DFT results

Within r2SCAN with the RPA's correction, a neutral O vacancy in orthorhombic CaTiO3 [Pnma] is found to have an energy to create a vacancy of the most electronegative constituent (RPA-corrected) of 5.83 eV.
Within r2SCAN with the RPA's correction, a neutral vacant O site in zircon-type HfSiO4 is found to have an energy to create a vacancy of the most electronegative constituent (RPA-corrected) of 6.28 eV.
A neutral B vacancy in MgB4 [Pnma] was studied in r2SCAN+rVV10 with the RPA's correction, where its energy to create a vacancy of the most electronegative constituent (RPA-corrected) equals 3.12 eV.
A neutral Cu vacancy in CaCu2Al3 [P6/mmm] was studied in r2SCAN with the RPA's correction, where its energy to create a vacancy of the most electronegative constituent (RPA-corrected) equals 0.75 eV.
A neutral vacant O site in rhombohedral MgHfO3 [R3c, No. 161] was studied in r2SCAN with the RPA's correction, where its energy to create a vacancy of the most electronegative constituent (RPA-corrected) equals 7.32 eV.
A neutral vacant N site in WC-type NbN was studied in r2SCAN with the RPA's correction, where its energy to create a vacancy of the most electronegative constituent (RPA-corrected) equals 4.50 eV.
A neutral vacant N site in rhombohedral Mo3N2 [R-3m, No. 166] was studied in r2SCAN with the RPA's correction, where its energy to create a vacancy of the most electronegative constituent (RPA-corrected) equals 2.26 eV.
A neutral C vacancy in TaNb3C4 [Cmmm] was studied in r2SCAN with the RPA's correction, where its energy to create a vacancy of the most electronegative constituent (RPA-corrected) equals 0.32 eV.